Simulation summary

formula & system & theory & remark & ΔE_uptake of the ligand [eV] \\
\hline
HfF4 (100) & reaction HfCl3* + F* + HCl(g) → HfCl4* + HF(g) at a top Hf atom (originally bonded to 6 F), 1.52 nm² cell & RPBE//r2SCAN+rVV10 & not checked against measurements; a state may be metastable & 0.92 \\